First-principles data

| compound | space group | case | experiment | theory | remark | surface energy [J/m2] |
|---|---|---|---|---|---|---|
| rutile-type SiO<sub>2</sub> (1 0 0) | - | 8.5 Å thick layer | SiO2 (amorphous): mean surface energy 0.27 J/m² (surface enthalpy) | DFT-LDA | - | 1.74 |
| NiIrSi<sub>2</sub> (0 1 0) | Pmc2<sub>1</sub> | 6.0 Å thick layer | - | PET-OMat-S (machine-learned potential) | - | 2.56 |
| Sn<sub>2</sub>AlAu (11-20) | P-3m1 | 4.5 Å thick layer | - | MACE-MPA-0 (machine-learned potential) | - | 0.50 |
| PdAg<sub>2</sub>O<sub>2</sub> (0 1 0) | Immm | 9.1 Å thick layer | - | r2SCAN meta-GGA | - | 0.94 |
| t-HfO<sub>2</sub> (1 0 0) | - | 9.0 Å thick layer | - | r2SCAN meta-GGA | doubtful: it includes the strain energy of another functional's geometry | 1.79 |
| BeCo2Si | Fm-3m | (110) surface, 7.5 Å film | - | DFT-LDA | doubtful: it includes the strain energy of another functional's geometry | 2.79 |
| dhcp Al (0001) | - | 4.6 Å thick layer | Al (fcc, Fm-3m): mean surface energy 1.169 J/m² (polycrystal, ultrasonic measurement) | PBE+D3 | - | 1.00 |
| SnPb<sub>4</sub>Se<sub>4</sub>Te (11-20) | R3m | 4.3 Å thick layer | - | DFT (PBEsol) | - | 0.27 |